{"formula": "Na2LiMg2In3", "sg": "P-4m2", "xc": "r²SCAN", "formation energy with respect to competing phases [meV atom⁻¹]": 60, "Fermi-level density of states [per eV per atom]": 0.18}
{"formula": "Ta5B12", "sg": "R-3m", "xc": "r²SCAN", "formation energy with respect to competing phases [meV atom⁻¹]": -111, "Fermi-level density of states [per eV per atom]": 0.12}
{"formula": "ScHfIr₂BiTe", "sg": "No. 82", "xc": "r²SCAN", "remark": "with spin-orbit coupling", "formation energy with respect to competing phases [meV atom⁻¹]": 125}
{"formula": "MgHfTiZnAl₄", "sg": "No. 25", "xc": "r²SCAN", "formation energy with respect to competing phases [meV atom⁻¹]": 49, "Fermi-level density of states [per eV per atom]": 0.29}
{"formula": "BiAuO₂", "sg": "No. 11", "xc": "r²SCAN", "remark": "with spin-orbit coupling", "formation energy with respect to competing phases [meV atom⁻¹]": 66}
{"formula": "CrZrV₂O₆", "sg": "No. 146", "xc": "r²SCAN", "formation energy with respect to competing phases [meV atom⁻¹]": 37}
{"formula": "DyInI₃Br", "sg": "No. 14", "xc": "r²SCAN+rVV10", "formation energy with respect to competing phases [meV atom⁻¹]": 29}
{"formula": "lithium aluminum oxide", "sg": "No. 115", "xc": "r²SCAN", "formation energy with respect to competing phases [meV atom⁻¹]": 60}
{"formula": "NaSbSeS", "sg": "No. 9", "xc": "r²SCAN+rVV10", "formation energy with respect to competing phases [meV atom⁻¹]": 30}
{"formula": "NaAgGaAlO₄", "sg": "No. 7", "xc": "r²SCAN+rVV10", "formation energy with respect to competing phases [meV atom⁻¹]": 63}
{"formula": "SrLa₂Nb₂WO₁₂", "sg": "No. 15", "xc": "r²SCAN", "formation energy with respect to competing phases [meV atom⁻¹]": 5, "cohesive energy Ec [eV/atom]": 6.83}
{"formula": "Mg6B2N", "sg": "P-6m2", "xc": "GGA-PBEsol", "formation energy with respect to competing phases [meV atom⁻¹]": 90, "Fermi-level density of states [per eV per atom]": 0.22}
{"formula": "Ta₅Sn₂Ge", "sg": "No. 140", "xc": "r²SCAN+rVV10", "formation energy with respect to competing phases [meV atom⁻¹]": 44, "Fermi-level density of states [per eV per atom]": 0.44}
{"formula": "SrLaZnTl", "sg": "No. 216", "xc": "r²SCAN", "formation energy with respect to competing phases [meV atom⁻¹]": 49, "Fermi-level density of states [per eV per atom]": 0.40}
{"formula": "zirconium mononitride", "sg": "No. 194", "xc": "r²SCAN", "formation energy with respect to competing phases [meV atom⁻¹]": 59, "Fermi-level density of states [per eV per atom]": 0.25}
{"formula": "Pb₂FeRuO₆", "sg": "No. 107", "xc": "HSE", "remark": "with spin-orbit coupling", "formation energy with respect to competing phases [meV atom⁻¹]": 53}
{"formula": "SrCaPbZr3O9", "sg": "Pnma", "xc": "r²SCAN", "remark": "with spin-orbit coupling", "formation energy with respect to competing phases [meV atom⁻¹]": 33}
{"formula": "Pb2SnGeTe4", "sg": "Cm", "xc": "HSE", "formation energy with respect to competing phases [meV atom⁻¹]": 28}
{"formula": "FeGaRh₂O₆", "sg": "No. 146", "xc": "r²SCAN+U", "formation energy with respect to competing phases [meV atom⁻¹]": 21}
{"formula": "Bi4Te", "sg": "P-3m1", "xc": "r²SCAN+rVV10", "remark": "with spin-orbit coupling", "formation energy with respect to competing phases [meV atom⁻¹]": 44}
{"formula": "Li₂PdAg₂", "sg": "No. 166", "xc": "rev-vdW-DF2", "formation energy with respect to competing phases [meV atom⁻¹]": 38}
{"formula": "SrMg₂N₂", "sg": "No. 164", "xc": "HSE", "formation energy with respect to competing phases [meV atom⁻¹]": -22}
{"formula": "BeSiS₃", "sg": "No. 136", "xc": "r²SCAN", "formation energy with respect to competing phases [meV atom⁻¹]": 34}
{"formula": "germanium monotelluride", "sg": "No. 198", "xc": "r²SCAN+rVV10", "formation energy with respect to competing phases [meV atom⁻¹]": 44}